a-ZrO2-HfO2 (molar ratio 53:47); r2SCAN (remark: a learned potential made the glass); low-frequency dielectric constant 21.0
a-Ge40Te43S17 (at.%); r2SCAN (remark: a learned potential made the glass); low-frequency dielectric constant 21.5
a-ZrO2–HfO2–TiO2–La2O3 (40.4 mol% ZrO2, 29.5 mol% HfO2, 20.8 mol% TiO2, 9.3 mol% La2O3); r2SCAN (remark: a learned potential made the glass); low-frequency dielectric constant 24.0
a-Al2O3–P2O5–B2O3 (52 mol% Al2O3, 27 mol% P2O5, 21 mol% B2O3); r2SCAN (remark: a learned potential made the glass); low-frequency dielectric constant 5.22
amorphous Zr61Al27Si12 oxide; r2SCAN (remark: a learned potential made the glass); low-frequency dielectric constant 15.3
a-In2O3–GeO2 (83.5 mol% In2O3, 16.5 mol% GeO2); r2SCAN (remark: a learned potential made the glass); low-frequency dielectric constant 16.9
a-Ge26Se57S17 (at.%); r2SCAN (remark: a learned potential made the glass); low-frequency dielectric constant 7.64
a-Al2O3–TiO2 (37 mol% Al2O3, 63 mol% TiO2); r2SCAN (remark: a learned potential made the glass); low-frequency dielectric constant 16.2
a-Ta2O5–HfO2–ZrO2–GeO2 (25.8 mol% Ta2O5, 34 mol% HfO2, 30.2 mol% ZrO2, 10.1 mol% GeO2); r2SCAN (remark: a learned potential made the glass); low-frequency dielectric constant 18.6
a-Al0.76Zr0.15Si0.09O1.48N0.09; r2SCAN (remark: a learned potential made the glass); low-frequency dielectric constant 10.7
a-Hf0.47Si0.31Zr0.22O1.15N0.57; r2SCAN (remark: a learned potential made the glass); low-frequency dielectric constant 17.9
a-In2O3–SnO2–ZrO2 (32.5 mol% In2O3, 51.7 mol% SnO2, 15.9 mol% ZrO2); r2SCAN (remark: a learned potential made the glass); low-frequency dielectric constant 18.4
a-ZnO–Al2O3–Ga2O3 (80.2 mol% ZnO, 15 mol% Al2O3, 4.8 mol% Ga2O3); r2SCAN (remark: a learned potential made the glass); low-frequency dielectric constant 11.2
a-Ga30Ge14As6Te50 (at.%); r2SCAN (remark: a learned potential made the glass); low-frequency dielectric constant 17.1
a-Se60As20Sb20; r2SCAN (remark: a learned potential made the glass); low-frequency dielectric constant 17.1
amorphous La58Si42 oxide; r2SCAN (remark: a learned potential made the glass); low-frequency dielectric constant 16.4